anion-substituted wurtzite Al₀.₇₅Sc₀.₂₅N with 4.17 C and 4.17 O atoms per 100 anion sites (stress-free, one quasi-random Al36Sc12C2N44O2 cell) was studied in r2SCAN+rVV10, where its average Z*_Born(O) for directions perpendicular to c equals -2.35 e, its Z*_33(O), mean, with axis 3 along c equals -2.48 e, its average Z*_Born(C) for directions perpendicular to c equals -2.62 e and its Z*_33(C), mean, with axis 3 along c equals -3.60 e.
the aqueous species AgCl₃(H₂O)²⁻ (tetrahedral, singlet) was studied in B3LYP-D4/C-PCM with 12 explicit outer waters, where its mean distance from silver to the coordinated chlorine atoms equals 2.642 Å, its average Ag–O_w bond distance equals 2.569 Å, its number of hydrogen bonds donated to outer-sphere water molecules equals 1 and its number of H-bonds accepted by the solute from the outer waters equals 8.